compound, space group, case, theory, result
monoclinic ZrO2, "P21/c, no. 14", "Nb at the Zr position, charge 0, spin 1/2, about C1 symmetry", DD-PBE0 on HSE06 geometries, total spin population on the Nb atoms 0.76 electrons; total spin population on the O atoms 0.19 electrons; total spin population on the Zr atoms 0.05 electrons
tetragonal rutile SnO2, -, "vacancy-Nb pair (V_Sn–Nb_Sn), charge -2, spin 1/2, about C1 symmetry", hybrid DFT (HSE06), total spin population on the Nb atoms 0.00 electrons; total spin population on the O atoms 1.01 electrons; total spin population on the Sn atoms -0.01 electrons